{"formula": "α-quartz SiO2", "sg": "P3221", "xc": "r2SCAN", "total magnetic moment per atom [μ_B/atom]": 0.00}